Within RPBE//rev-vdW-DF2, SiF$_2$CH$_3$* → SiFCH$_3$* + F* on the Ni/Si-terminated NiSi(010) surface (lattice parameters b < a < c) (remark: not checked against measurements) is found to have a reaction energy (each species adsorbed separately) of -0.31 eV.
the AlH$_3$Cl* → AlH$_3$* + Cl* step on the (001) face of Al/Cu-terminated η2-CuAl, indexed with b < c < a was studied in rev-vdW-DF2 (remark: this method puts whole depositions too far uphill), where its reaction energy (each species adsorbed separately) equals 0.15 eV.
the reaction CH3OH* → CH3* + OH* on Ru(0001) precovered with 5.9 CH3 per nm² (1.02 nm² of surface per periodic cell) was studied in RPBE//rev-vdW-DF2 (remark: not checked against measurements), where its reaction energy (each species adsorbed separately) equals -0.52 eV.
the surface reaction cod* → cyclo[CH$_2$CH$_2$CHCHCH$_2$CHCHCH]* + H* on the (100) facet of Ir (cod: 1,5-cyclooctadiene) was studied in r2SCAN+rVV10//rev-vdW-DF2 (remark: not checked against measurements), where its reaction energy (each species adsorbed separately) equals -0.87 eV.
the reaction cyclo[CH2CH2CH2CH2CH2CH2CHCH]* → cyclo[CH2CH2CH2CHCH2CH2CHCH]* + H* on Al/Cu-terminated θ-CuAl2(101) was studied in optB88-vdW//rev-vdW-DF2 (remark: not checked against measurements), where its reaction energy (each species adsorbed separately) equals 0.24 eV.
the surface step Rh(acac)2* + O* → Rh(acac)* + CH$_3$C(O)$_2$CHC(CH$_3$)O* on the rhodium (100) surface (acac: acetylacetonate) was studied in rev-vdW-DF2 (remark: this method puts whole depositions too far uphill), where its reaction energy (each species adsorbed separately) equals 0.39 eV.
the reaction Ni(tmeda)(C2H5)Cl* → Ni(tmeda)Cl* + C2H5* on Al-terminated Ni2Al3(10-11) (tmeda: tetramethylethylenediamine) was studied in rev-vdW-DF2 (remark: this method puts whole depositions too far uphill; a bond is so stretched that an adsorbate may be little more than its pieces; a pose with a barely broken bond is lower), where its reaction energy (each species adsorbed separately) equals -1.72 eV.
the reaction N2H4* → 2 NH2* on Mo(110) precovered with 7.1 CO per nm² (1.12 nm² cell) was studied in rev-vdW-DF2 (remark: not checked against measurements), where its reaction energy (each species adsorbed separately) equals -2.07 eV.
Within rev-vdW-DF2, RuO$_3$(OH)* → RuO$_4$* + H* on Al/Ru-terminated RuAl(110) (remark: this method puts whole depositions too far uphill) is found to have a reaction energy (each species adsorbed separately) of -0.68 eV.
Within optB88-vdW//rev-vdW-DF2, the reaction Al(CH3CH(CH2)CH3)(iPr-amd)* → Al(iPr-amd)* + CH3CH(CH2)CH3* on Al-terminated NiAl(100) (iPr-amd: N,N'-diisopropylacetamidinate) (remark: this method puts whole depositions too far uphill) is found to have a reaction energy (each species adsorbed separately) of 0.00 eV.
Within r2SCAN+rVV10//rev-vdW-DF2, the reaction SiCH3* + H* → CH4* + Si* on Co/Si-terminated CoSi2(110) (remark: not checked against measurements) is found to have a reaction energy (each species adsorbed separately) of 0.87 eV.